Calculated properties

| formula | case | functional | result |
|---|---|---|---|
| exchange reaction PtF6(g) + AlH3(g) → PtHF5(g) + AlH2F(g) | - | ωB97X-D3(BJ) | Pt-F distance (reacting bond in the first reactant) 1.82 Å; Pt-F Mayer bond order (reacting bond in the first reactant) 0.93; Hirshfeld charge on the Pt in the first reactant 1.05 e; Al-H distance (reacting bond in the second reactant) 1.59 Å; Al-H Mayer bond order (reacting bond in the second reactant) 0.95; Hirshfeld charge on the Al in the second reactant 0.49 e |
| the gas-phase abstraction PtF6 + SiH3 → PtF5 + SiH3F | - | ωB97X-D3(BJ) | Pt-F distance (reacting bond in the first reactant) 1.82 Å; Pt-F Mayer bond order (reacting bond in the first reactant) 0.93; Hirshfeld charge on the Pt in the first reactant 1.05 e |
| gaseous PtF | name: platinum monofluoride | ωB97X-D3(BJ) | Pt-F distance 1.905 Å |